Relaxed structures from a DFT study of Cu substituting for Ni at the coincidence interface of Pnma NiSi(010) with Ta-terminated WC-type TaN(0001)

They can include metastable forms and reference structures, such as a clean host or a free molecule. Learned potentials proposed many of the starting structures, and made any amorphous part.

A slab (CuN57Ni71Si72Ta76), relaxed in r2SCAN with the first 58 atoms held:
277
Lattice="5.1101 5.5699 0 -15.3303 11.1397 0 0 0 34.4" pbc="T T F"
N -0.074 0.085 13.691
N -1.903 2.437 13.698
N 1.021 2.714 13.693
N -3.801 4.75 13.738
N -0.84 5.051 13.725
N 2.139 5.364 13.677
N 0.242 7.666 13.691
N -10.554 9.184 13.733
N -7.588 9.476 13.725
N -4.634 9.766 13.745
N -12.416 11.509 13.699
N -9.488 11.824 13.68
N -6.497 12.125 13.7
N -11.359 14.149 13.678
N -8.415 14.457 13.674
N -8.675 6.841 13.757
N -5.695 7.109 13.754
N -2.747 7.384 13.77
N -1.7 10.045 13.775
Ta 0.819 4.392 15.137
Ta 1.862 7.042 15.098
Ta -7.904 11.197 15.1
Ta -12.706 13.131 15.128
Ta -9.766 13.466 15.105
Ta -6.839 13.784 15.136
Ta -0.34 1.745 15.156
Ta -2.147 4.115 15.248
Ta 3.726 4.629 15.182
Ta -7.13 6.185 15.24
Ta -4.139 6.348 15.224
Ta -1.116 6.737 15.195
Ta -8.928 8.512 15.241
Ta -5.986 8.781 15.188
Ta -3.072 9.076 15.245
Ta -0.087 9.301 15.15
Ta -13.846 10.562 15.159
Ta -10.824 10.837 15.226
Ta -4.951 11.445 15.183
Si 2.403 5.701 17.246
Ni -6.505 12.171 17.19
Ni 1.123 1.718 17.268
Si -0.159 3.743 17.339
Ni 0.737 7.537 17.307
Si -10.601 8.76 17.346
Si -7.922 10.109 17.319
Si -12.514 11.301 17.301
Si -9.82 14.911 17.269
Ni -1.857 2.303 17.388
Si -2.525 5.937 17.367
Si -5.017 9.732 17.426
Si -2.6 10.581 17.409
Ni -8.991 12.522 17.361
Ni -11.563 13.456 17.361
Si -5.064 4.278 17.529
Ni -9.11 6.964 17.486
Ni -4.237 7.472 17.526
Ni -6.747 7.99 17.485
Ni -1.676 8.162 17.463
Ta -0.317 1.745 6.503
Ta -5.16 3.798 6.534
Ta -2.203 4.093 6.522
Ta 0.757 4.385 6.508
Ta 3.72 4.674 6.5
Ta -7.036 6.136 6.543
Ta -4.082 6.433 6.541
Ta -1.127 6.73 6.529
Ta 1.832 7.024 6.512
Ta -8.913 8.476 6.529
Ta -5.958 8.771 6.539
Ta -3.004 9.069 6.544
Ta -13.758 10.533 6.5
Ta -10.796 10.822 6.509
Ta -7.837 11.114 6.519
Ta -4.88 11.408 6.534
Ta -12.684 13.173 6.499
Ta -9.722 13.462 6.502
Ta -6.761 13.753 6.513
N -0.048 0.083 7.968
N -1.935 2.432 7.981
N 1.026 2.723 7.971
N -3.819 4.775 8.005
N -0.861 5.07 7.99
N 2.1 5.362 7.974
N -8.652 6.82 8.007
N -5.698 7.114 8.014
N -2.743 7.412 8.011
N 0.214 7.707 7.996
N -10.532 9.165 7.986
N -7.575 9.457 7.998
N -4.619 9.752 8.011
N -1.666 10.049 8.014
N -12.418 11.513 7.97
N -9.458 11.803 7.977
N -6.498 12.096 7.99
N -11.344 14.153 7.967
N -8.382 14.444 7.972
Ta -0.329 1.746 9.38
Ta -5.173 3.797 9.414
Ta -2.214 4.092 9.402
Ta 0.746 4.385 9.384
Ta 3.705 4.677 9.376
Ta -7.054 6.139 9.427
Ta -4.097 6.434 9.424
Ta -1.139 6.729 9.409
Ta 1.821 7.023 9.387
Ta -8.934 8.484 9.41
Ta -5.976 8.777 9.42
Ta -3.021 9.071 9.427
Ta -13.776 10.539 9.377
Ta -10.817 10.83 9.387
Ta -7.858 11.123 9.395
Ta -4.899 11.416 9.414
Ta -12.701 13.177 9.376
Ta -9.741 13.469 9.376
Ta -6.782 13.762 9.39
N -0.055 0.083 10.824
N -1.933 2.433 10.835
N 1.022 2.723 10.824
N 2.1 5.359 10.825
N -10.543 9.173 10.845
N -12.426 11.514 10.828
N -9.471 11.806 10.83
N -6.507 12.104 10.843
N -11.352 14.155 10.82
N -8.392 14.45 10.824
N -3.821 4.771 10.866
N -0.863 5.066 10.85
N -8.66 6.827 10.87
N -5.705 7.114 10.878
N -2.748 7.409 10.876
N 0.211 7.704 10.85
N -7.586 9.46 10.856
N -4.627 9.754 10.872
N -1.673 10.048 10.881
Ta -0.326 1.747 12.268
Ta -5.168 3.787 12.303
Ta -2.205 4.087 12.304
Ta 0.755 4.381 12.273
Ta 3.706 4.676 12.266
Ta -7.055 6.138 12.331
Ta -4.094 6.426 12.326
Ta -1.135 6.72 12.303
Ta 1.833 7.02 12.264
Ta -8.935 8.492 12.311
Ta -5.978 8.777 12.313
Ta -3.019 9.066 12.332
Ta -13.778 10.54 12.269
Ta -10.822 10.831 12.288
Ta -7.861 11.127 12.272
Ta -4.901 11.421 12.305
Ta -12.703 13.177 12.261
Ta -9.748 13.473 12.253
Ta -6.784 13.772 12.279
Si -0.546 1.053 18.802
Ni 3.73 4.473 18.802
Si 2.021 2.976 18.874
Ni -14.126 10.656 18.908
Si -7.915 13.854 18.856
Si -3.301 3.029 19.012
Ni -1.589 4.533 19.006
Ni 0.964 5.11 18.953
Si -0.67 6.734 18.993
Ni -11.551 10.013 19.029
Si -10.633 12.144 18.972
Ni -4.058 5.28 19.214
Si -5.771 6.774 19.163
Si -8.232 8.348 19.191
Si -3.161 8.529 19.223
Ni -6.533 10 19.183
Si -5.614 12.187 19.24
Ni -1.457 10.082 19.287
Ni -8.999 10.608 19.26
Ni -3.973 10.687 19.326
Ni 1.033 1.654 20.539
Ni -1.58 2.325 20.518
Si 2.675 5.701 20.504
Ni -11.697 13.505 20.528
Si -10.001 14.998 20.541
Si 0.103 3.826 20.595
Si -12.574 11.315 20.605
Ni 0.978 7.247 20.678
Ni -9.122 12.818 20.673
Si -4.972 3.887 20.85
Si -2.413 5.777 20.778
Ni -1.549 7.942 20.827
Si -10.056 9.377 20.778
Si -7.452 11.269 20.845
Ni -6.622 13.468 20.817
Si -7.487 5.74 20.947
Ni -9.187 7.214 20.937
Ni -4.115 7.263 20.899
Si -4.989 9.441 20.924
Ni -6.649 7.915 20.952
Si -0.589 1.065 22.183
Si 1.999 2.923 22.191
Ni 3.67 4.451 22.18
Ni -14.212 10.728 22.241
Si -3.121 2.925 22.321
Ni -1.44 4.439 22.333
Ni 1.106 5.108 22.251
Si -10.789 12.259 22.27
Si -8.255 14.13 22.339
Si -0.566 6.63 22.408
Ni -11.669 10.056 22.351
Ni -9.119 10.72 22.392
Ni -3.991 5.13 22.5
Si -3.118 8.512 22.547
Si -5.7 12.2 22.532
Si -5.68 6.642 22.603
Si -8.234 8.529 22.571
Ni -6.55 10.025 22.597
Ni -1.431 10.021 22.588
Ni -3.999 10.687 22.608
Ni 1.028 1.673 23.879
Ni -1.502 2.308 23.887
Si 0.186 3.819 23.932
Si 2.702 5.632 23.909
Ni -11.783 13.531 23.904
Si -10.101 15.066 23.92
Ni 1.071 7.193 23.999
Si -12.588 11.348 23.975
Ni -9.231 12.887 23.983
Si -2.358 5.702 24.095
Si -10.138 9.485 24.066
Si -7.583 11.354 24.149
Ni -6.689 13.546 24.095
Si -4.879 3.846 24.205
Ni -9.224 7.245 24.186
Ni -4.037 7.218 24.224
Ni -1.457 7.892 24.153
Si -7.515 5.692 24.312
Ni -6.644 7.887 24.294
Si -4.978 9.418 24.291
Si -0.644 0.993 25.476
Ni -14.198 10.767 25.527
Si -2.928 2.82 25.615
Ni -1.324 4.423 25.615
Ni 3.619 4.396 25.583
Ni 1.159 4.986 25.601
Si -10.748 12.467 25.649
Ni -9.203 10.773 25.675
Si -8.308 14.218 25.665
Si 1.93 2.749 25.754
Si -0.413 6.567 25.766
Si -3.023 8.58 25.77
Si -8.381 8.662 25.773
Ni -6.652 10.093 25.827
Ni -11.711 10.206 25.773
Si -5.799 12.271 25.791
Ni -3.873 5.034 25.936
Si -5.606 6.533 25.9
Ni -4.082 10.75 25.911
Ni -1.284 9.976 25.954
Ni 1.416 6.999 27.221
Ni -6.765 7.941 27.16
Ni 0.698 1.358 27.278
Ni -9.341 7.409 27.316
Ni -1.382 7.774 27.345
Si -12.573 11.654 27.346
Ni -6.88 13.584 27.314
Ni -11.613 13.807 27.338
Si 0.048 3.606 27.402
Cu -3.951 7.196 27.426
Si -4.705 3.502 27.499
Si -2.133 5.709 27.487
Si -7.596 5.96 27.535
Si -10.2 9.467 27.488
Si -10.335 15.858 27.492
Si 2.307 4.755 27.623
Si -5.127 9.296 27.579
Si -8.026 11.519 27.573
Ni -2.392 3.539 27.726
Si -1.512 1.419 27.846
Ni -10.306 11.684 27.759
Ni -2.981 9.464 27.855
Ni -5.885 11.313 27.875
Si -9.242 13.718 27.889

A slab (CuN57Ni71Si72Ta76), relaxed in r2SCAN with the first 58 atoms held:
277
Lattice="5.1101 5.5699 0 -15.3303 11.1397 0 0 0 34.4" pbc="T T F"
N -0.074 0.085 13.691
N -1.903 2.437 13.698
N 1.021 2.714 13.693
N -3.801 4.75 13.738
N -0.84 5.051 13.725
N 2.139 5.364 13.677
N 0.242 7.666 13.691
N -10.554 9.184 13.733
N -7.588 9.476 13.725
N -4.634 9.766 13.745
N -12.416 11.509 13.699
N -9.488 11.824 13.68
N -6.497 12.125 13.7
N -11.359 14.149 13.678
N -8.415 14.457 13.674
N -8.675 6.841 13.757
N -5.695 7.109 13.754
N -2.747 7.384 13.77
N -1.7 10.045 13.775
Ta 0.819 4.392 15.137
Ta 1.862 7.042 15.098
Ta -7.904 11.197 15.1
Ta -12.706 13.131 15.128
Ta -9.766 13.466 15.105
Ta -6.839 13.784 15.136
Ta -0.34 1.745 15.156
Ta -2.147 4.115 15.248
Ta 3.726 4.629 15.182
Ta -7.13 6.185 15.24
Ta -4.139 6.348 15.224
Ta -1.116 6.737 15.195
Ta -8.928 8.512 15.241
Ta -5.986 8.781 15.188
Ta -3.072 9.076 15.245
Ta -0.087 9.301 15.15
Ta -13.846 10.562 15.159
Ta -10.824 10.837 15.226
Ta -4.951 11.445 15.183
Si 2.403 5.701 17.246
Ni -6.505 12.171 17.19
Ni 1.123 1.718 17.268
Si -0.159 3.743 17.339
Ni 0.737 7.537 17.307
Si -10.601 8.76 17.346
Si -7.922 10.109 17.319
Si -12.514 11.301 17.301
Si -9.82 14.911 17.269
Ni -1.857 2.303 17.388
Si -2.525 5.937 17.367
Si -5.017 9.732 17.426
Si -2.6 10.581 17.409
Ni -8.991 12.522 17.361
Ni -11.563 13.456 17.361
Si -5.064 4.278 17.529
Ni -9.11 6.964 17.486
Ni -4.237 7.472 17.526
Ni -6.747 7.99 17.485
Ni -1.676 8.162 17.463
Ta -0.317 1.745 6.504
Ta -5.16 3.797 6.535
Ta -2.203 4.093 6.522
Ta 0.757 4.385 6.508
Ta 3.72 4.674 6.5
Ta -7.036 6.136 6.544
Ta -4.082 6.434 6.542
Ta -1.127 6.73 6.529
Ta 1.832 7.024 6.513
Ta -8.913 8.476 6.529
Ta -5.958 8.771 6.54
Ta -3.004 9.069 6.544
Ta -13.758 10.533 6.501
Ta -10.797 10.822 6.509
Ta -7.837 11.114 6.519
Ta -4.88 11.408 6.535
Ta -12.685 13.173 6.5
Ta -9.722 13.462 6.502
Ta -6.761 13.753 6.514
N -0.049 0.083 7.969
N -1.935 2.432 7.981
N 1.026 2.723 7.971
N -3.819 4.775 8.005
N -0.861 5.069 7.99
N 2.1 5.362 7.974
N -8.652 6.82 8.007
N -5.698 7.114 8.014
N -2.743 7.412 8.011
N 0.214 7.707 7.996
N -10.532 9.165 7.986
N -7.575 9.456 7.999
N -4.619 9.752 8.011
N -1.666 10.049 8.014
N -12.418 11.513 7.971
N -9.458 11.803 7.977
N -6.498 12.096 7.99
N -11.344 14.153 7.967
N -8.382 14.444 7.972
Ta -0.329 1.746 9.38
Ta -5.173 3.797 9.415
Ta -2.214 4.091 9.402
Ta 0.746 4.385 9.385
Ta 3.705 4.677 9.376
Ta -7.054 6.139 9.427
Ta -4.097 6.434 9.424
Ta -1.139 6.729 9.409
Ta 1.821 7.023 9.388
Ta -8.934 8.484 9.41
Ta -5.976 8.777 9.421
Ta -3.021 9.071 9.427
Ta -13.776 10.539 9.378
Ta -10.817 10.83 9.388
Ta -7.858 11.123 9.395
Ta -4.899 11.416 9.414
Ta -12.701 13.177 9.376
Ta -9.742 13.469 9.376
Ta -6.782 13.762 9.39
N -0.055 0.083 10.825
N -1.933 2.433 10.835
N 1.021 2.723 10.825
N 2.099 5.359 10.825
N -10.544 9.173 10.845
N -12.426 11.514 10.828
N -9.472 11.806 10.831
N -6.507 12.104 10.843
N -11.352 14.155 10.82
N -8.392 14.45 10.824
N -3.821 4.771 10.867
N -0.863 5.066 10.851
N -8.66 6.827 10.871
N -5.705 7.114 10.878
N -2.748 7.409 10.877
N 0.211 7.704 10.851
N -7.586 9.46 10.856
N -4.627 9.754 10.873
N -1.673 10.048 10.881
Ta -0.326 1.746 12.269
Ta -5.168 3.787 12.303
Ta -2.205 4.087 12.304
Ta 0.755 4.381 12.273
Ta 3.706 4.676 12.267
Ta -7.055 6.138 12.331
Ta -4.093 6.426 12.326
Ta -1.135 6.72 12.303
Ta 1.833 7.02 12.264
Ta -8.935 8.492 12.311
Ta -5.978 8.777 12.313
Ta -3.019 9.066 12.332
Ta -13.778 10.54 12.27
Ta -10.822 10.831 12.289
Ta -7.861 11.127 12.272
Ta -4.901 11.421 12.305
Ta -12.703 13.177 12.261
Ta -9.748 13.473 12.254
Ta -6.784 13.772 12.279
Si -0.545 1.052 18.804
Ni 3.729 4.472 18.804
Si 2.021 2.972 18.877
Ni -14.126 10.653 18.912
Si -7.926 13.858 18.863
Si -3.3 3.028 19.013
Ni -1.587 4.531 19.007
Ni 0.967 5.107 18.955
Si -0.668 6.731 18.991
Ni -11.552 10.014 19.029
Si -10.634 12.146 18.975
Ni -4.057 5.279 19.213
Si -5.768 6.776 19.163
Si -8.234 8.351 19.19
Si -3.162 8.532 19.22
Ni -6.533 10.006 19.18
Si -5.617 12.192 19.241
Ni -1.455 10.083 19.283
Ni -8.999 10.611 19.263
Ni -3.973 10.692 19.329
Ni 1.034 1.652 20.545
Ni -1.579 2.323 20.521
Si 2.676 5.699 20.508
Ni -11.698 13.503 20.535
Si -10.003 14.996 20.549
Si 0.106 3.823 20.598
Si -12.574 11.31 20.612
Ni 0.979 7.245 20.68
Ni -9.124 12.818 20.683
Si -4.97 3.887 20.846
Si -2.41 5.778 20.776
Ni -1.546 7.942 20.82
Si -10.063 9.38 20.779
Ni -6.625 13.47 20.819
Si -7.478 5.749 20.937
Ni -9.186 7.221 20.938
Ni -4.113 7.265 20.897
Ni -6.65 7.923 20.949
Si -4.994 9.443 20.919
Si -7.451 11.267 20.852
Si -0.589 1.063 22.188
Si 1.999 2.919 22.201
Ni 3.669 4.449 22.188
Ni -14.213 10.724 22.25
Si -3.12 2.927 22.321
Ni -1.437 4.439 22.329
Ni 1.105 5.107 22.257
Si -10.798 12.259 22.28
Si -0.566 6.635 22.409
Ni -11.67 10.056 22.367
Ni -9.126 10.722 22.393
Si -8.253 14.127 22.353
Ni -3.988 5.129 22.493
Si -3.106 8.516 22.534
Si -5.704 12.206 22.535
Si -5.68 6.643 22.598
Si -8.229 8.54 22.57
Ni -6.545 10.03 22.616
Ni -1.428 10.026 22.583
Ni -3.991 10.7 22.576
Ni 1.024 1.669 23.89
Ni -1.506 2.308 23.889
Si 0.18 3.82 23.936
Si 2.702 5.635 23.913
Ni -11.785 13.525 23.923
Si -10.108 15.07 23.933
Ni 1.07 7.197 23.997
Si -12.595 11.339 23.994
Ni -9.244 12.89 23.995
Si -2.348 5.705 24.086
Si -10.127 9.484 24.082
Si -7.606 11.378 24.139
Ni -6.689 13.547 24.119
Si -4.89 3.848 24.195
Ni -9.216 7.24 24.165
Ni -4.028 7.214 24.198
Ni -1.464 7.899 24.158
Si -4.904 9.4 24.243
Si -7.516 5.7 24.304
Ni -6.628 7.892 24.295
Si -0.651 0.997 25.486
Si -2.936 2.836 25.611
Ni -1.325 4.435 25.618
Ni 3.611 4.4 25.597
Ni 1.155 4.999 25.597
Ni -14.207 10.763 25.553
Ni -9.188 10.742 25.71
Si -10.743 12.451 25.665
Si -8.322 14.208 25.688
Si 1.911 2.761 25.754
Si -0.412 6.577 25.768
Si -8.407 8.59 25.809
Si -3.041 8.552 25.818
Cu -6.625 10.046 25.791
Ni -11.717 10.184 25.789
Si -5.744 12.291 25.799
Ni -3.882 5.04 25.899
Si -5.582 6.57 25.915
Ni -1.306 10.006 25.946
Ni -4.065 10.723 25.941
Ni 1.411 7.024 27.225
Ni -6.714 7.996 27.195
Ni 0.685 1.374 27.285
Ni -3.971 7.249 27.345
Ni -1.372 7.789 27.339
Si -12.606 11.631 27.345
Ni -6.88 13.533 27.328
Ni -11.658 13.785 27.331
Si 0.038 3.622 27.41
Si -2.232 5.769 27.444
Ni -9.343 7.371 27.395
Si -4.716 3.533 27.492
Si -7.541 5.994 27.509
Si -10.211 9.438 27.51
Si -10.367 15.861 27.518
Si 2.291 4.787 27.623
Ni -2.41 3.583 27.719
Si -8.091 11.519 27.709
Si -5.018 9.242 27.823
Ni -5.943 11.219 27.82
Ni -10.354 11.654 27.767
Si -1.522 1.462 27.852
Ni -2.879 9.501 27.91
Si -9.294 13.708 27.874

A slab (CuN57Ni71Si72Ta76), relaxed in r2SCAN with the first 58 atoms held:
277
Lattice="5.1101 5.5699 0 -15.3303 11.1397 0 0 0 34.4" pbc="T T F"
N -0.074 0.085 13.691
N -1.903 2.437 13.698
N 1.021 2.714 13.693
N -3.801 4.75 13.738
N -0.84 5.051 13.725
N 2.139 5.364 13.677
N 0.242 7.666 13.691
N -10.554 9.184 13.733
N -7.588 9.476 13.725
N -4.634 9.766 13.745
N -12.416 11.509 13.699
N -9.488 11.824 13.68
N -6.497 12.125 13.7
N -11.359 14.149 13.678
N -8.415 14.457 13.674
N -8.675 6.841 13.757
N -5.695 7.109 13.754
N -2.747 7.384 13.77
N -1.7 10.045 13.775
Ta 0.819 4.392 15.137
Ta 1.862 7.042 15.098
Ta -7.904 11.197 15.1
Ta -12.706 13.131 15.128
Ta -9.766 13.466 15.105
Ta -6.839 13.784 15.136
Ta -0.34 1.745 15.156
Ta -2.147 4.115 15.248
Ta 3.726 4.629 15.182
Ta -7.13 6.185 15.24
Ta -4.139 6.348 15.224
Ta -1.116 6.737 15.195
Ta -8.928 8.512 15.241
Ta -5.986 8.781 15.188
Ta -3.072 9.076 15.245
Ta -0.087 9.301 15.15
Ta -13.846 10.562 15.159
Ta -10.824 10.837 15.226
Ta -4.951 11.445 15.183
Si 2.403 5.701 17.246
Ni -6.505 12.171 17.19
Ni 1.123 1.718 17.268
Si -0.159 3.743 17.339
Ni 0.737 7.537 17.307
Si -10.601 8.76 17.346
Si -7.922 10.109 17.319
Si -12.514 11.301 17.301
Si -9.82 14.911 17.269
Ni -1.857 2.303 17.388
Si -2.525 5.937 17.367
Si -5.017 9.732 17.426
Si -2.6 10.581 17.409
Ni -8.991 12.522 17.361
Ni -11.563 13.456 17.361
Si -5.064 4.278 17.529
Ni -9.11 6.964 17.486
Ni -4.237 7.472 17.526
Ni -6.747 7.99 17.485
Ni -1.676 8.162 17.463
Ta -0.317 1.745 6.504
Ta -5.16 3.797 6.535
Ta -2.203 4.093 6.522
Ta 0.757 4.385 6.508
Ta 3.72 4.674 6.5
Ta -7.036 6.136 6.544
Ta -4.082 6.434 6.542
Ta -1.127 6.73 6.529
Ta 1.832 7.024 6.513
Ta -8.913 8.476 6.529
Ta -5.958 8.771 6.54
Ta -3.004 9.069 6.544
Ta -13.758 10.533 6.501
Ta -10.797 10.822 6.509
Ta -7.837 11.114 6.519
Ta -4.88 11.408 6.535
Ta -12.685 13.173 6.5
Ta -9.722 13.462 6.502
Ta -6.761 13.753 6.514
N -0.049 0.083 7.969
N -1.935 2.432 7.981
N 1.026 2.723 7.971
N -3.819 4.775 8.005
N -0.861 5.069 7.99
N 2.1 5.362 7.974
N -8.652 6.82 8.007
N -5.698 7.114 8.014
N -2.743 7.412 8.011
N 0.214 7.707 7.996
N -10.532 9.165 7.986
N -7.575 9.456 7.999
N -4.62 9.752 8.011
N -1.666 10.049 8.014
N -12.418 11.513 7.971
N -9.458 11.803 7.977
N -6.498 12.096 7.99
N -11.344 14.153 7.967
N -8.382 14.444 7.972
Ta -0.329 1.746 9.38
Ta -5.173 3.797 9.415
Ta -2.214 4.091 9.402
Ta 0.746 4.385 9.385
Ta 3.705 4.677 9.376
Ta -7.054 6.139 9.427
Ta -4.097 6.434 9.424
Ta -1.139 6.729 9.409
Ta 1.821 7.023 9.388
Ta -8.934 8.484 9.41
Ta -5.976 8.777 9.42
Ta -3.021 9.071 9.427
Ta -13.776 10.539 9.378
Ta -10.817 10.83 9.387
Ta -7.858 11.123 9.395
Ta -4.899 11.416 9.414
Ta -12.701 13.177 9.376
Ta -9.742 13.469 9.376
Ta -6.782 13.762 9.39
N -0.055 0.083 10.825
N -1.933 2.433 10.835
N 1.021 2.723 10.825
N 2.099 5.359 10.825
N -10.544 9.173 10.845
N -12.426 11.514 10.828
N -9.472 11.806 10.831
N -6.507 12.104 10.843
N -11.352 14.155 10.82
N -8.393 14.45 10.824
N -3.821 4.771 10.867
N -0.863 5.066 10.851
N -8.66 6.827 10.871
N -5.705 7.114 10.878
N -2.748 7.409 10.877
N 0.211 7.704 10.851
N -7.586 9.46 10.856
N -4.627 9.754 10.873
N -1.673 10.048 10.881
Ta -0.326 1.746 12.269
Ta -5.168 3.787 12.303
Ta -2.205 4.087 12.304
Ta 0.754 4.381 12.273
Ta 3.706 4.676 12.267
Ta -7.055 6.138 12.331
Ta -4.094 6.426 12.326
Ta -1.135 6.72 12.303
Ta 1.833 7.02 12.264
Ta -8.935 8.492 12.311
Ta -5.978 8.777 12.313
Ta -3.019 9.066 12.332
Ta -13.778 10.54 12.27
Ta -10.822 10.831 12.289
Ta -7.862 11.127 12.272
Ta -4.901 11.421 12.305
Ta -12.703 13.177 12.261
Ta -9.748 13.473 12.254
Ta -6.784 13.772 12.279
Si -0.544 1.051 18.803
Ni 3.73 4.472 18.802
Si 2.023 2.97 18.878
Ni -14.124 10.652 18.913
Si -7.932 13.863 18.865
Si -3.299 3.028 19.011
Ni -1.586 4.531 19.005
Ni 0.968 5.105 18.955
Si -0.667 6.729 18.989
Ni -11.551 10.015 19.029
Si -10.632 12.148 18.977
Ni -4.058 5.28 19.213
Si -5.771 6.776 19.164
Si -8.233 8.352 19.192
Si -3.163 8.535 19.219
Ni -6.534 10.008 19.185
Si -5.617 12.196 19.241
Ni -1.458 10.085 19.286
Ni -8.997 10.613 19.264
Ni -3.977 10.693 19.327
Ni 1.037 1.649 20.547
Ni -1.577 2.321 20.518
Si 2.68 5.696 20.507
Ni -11.695 13.503 20.536
Si 0.108 3.82 20.596
Si -12.57 11.309 20.616
Si -10.001 14.999 20.552
Ni 0.981 7.241 20.674
Ni -9.125 12.822 20.689
Si -4.968 3.882 20.841
Si -2.41 5.779 20.772
Ni -1.548 7.942 20.817
Si -10.063 9.386 20.782
Ni -6.626 13.476 20.815
Si -7.49 5.751 20.94
Ni -9.193 7.224 20.941
Ni -4.113 7.267 20.893
Si -4.993 9.447 20.924
Si -7.452 11.277 20.853
Ni -6.651 7.924 20.951
Si -0.588 1.062 22.187
Si 2.004 2.917 22.202
Ni 3.673 4.449 22.19
Si -3.12 2.923 22.316
Ni -1.437 4.436 22.322
Ni 1.107 5.103 22.253
Ni -14.209 10.724 22.255
Si -10.795 12.261 22.285
Si -0.564 6.63 22.4
Ni -11.669 10.057 22.375
Ni -9.123 10.724 22.398
Si -8.244 14.126 22.362
Ni -3.988 5.126 22.485
Si -3.116 8.521 22.535
Si -5.708 12.226 22.547
Si -5.676 6.637 22.585
Si -8.238 8.542 22.57
Ni -6.549 10.039 22.609
Ni -1.429 10.022 22.571
Ni -4.002 10.699 22.595
Ni 1.025 1.667 23.887
Ni -1.507 2.308 23.886
Si 0.178 3.819 23.932
Si 2.702 5.636 23.91
Ni -11.782 13.528 23.928
Si -10.103 15.071 23.936
Ni 1.068 7.194 23.992
Si -12.584 11.338 24.011
Ni -9.233 12.884 23.995
Si -2.35 5.704 24.077
Ni -1.462 7.895 24.141
Si -10.14 9.497 24.091
Si -4.888 3.843 24.185
Ni -9.213 7.247 24.185
Ni -4.029 7.215 24.193
Si -7.588 11.359 24.163
Ni -6.691 13.55 24.165
Si -7.504 5.697 24.293
Ni -6.629 7.881 24.266
Si -4.941 9.405 24.27
Si -0.656 1.004 25.488
Si -2.938 2.833 25.608
Ni -1.329 4.438 25.612
Ni 3.606 4.405 25.598
Ni 1.149 5.007 25.589
Ni -14.208 10.782 25.557
Si 1.892 2.774 25.742
Ni -9.187 10.776 25.702
Si -10.743 12.47 25.672
Si -8.347 14.234 25.69
Si -0.419 6.583 25.764
Si -3.022 8.53 25.803
Si -8.352 8.657 25.763
Ni -6.605 10.054 25.758
Ni -11.703 10.19 25.833
Si -5.752 12.209 25.763
Ni -3.881 5.03 25.891
Si -5.585 6.549 25.895
Ni -1.304 9.984 25.939
Ni -4.039 10.719 25.919
Ni 1.405 7.022 27.224
Ni -6.737 7.956 27.166
Ni 0.678 1.393 27.286
Ni -3.975 7.236 27.318
Ni -9.307 7.37 27.301
Ni -1.374 7.786 27.349
Si -12.632 11.624 27.349
Ni -11.718 13.787 27.331
Si 0.025 3.633 27.406
Si -2.236 5.766 27.443
Cu -6.807 13.566 27.42
Si -4.716 3.53 27.489
Si -7.533 5.957 27.5
Si -10.046 9.467 27.53
Si -10.377 15.864 27.52
Si 2.276 4.79 27.62
Si -5.06 9.27 27.59
Ni -2.413 3.58 27.715
Ni -5.947 11.266 27.816
Si -8.122 11.377 27.77
Ni -10.392 11.654 27.762
Si -9.334 13.675 27.804
Si -1.528 1.458 27.854
Ni -2.924 9.482 27.902
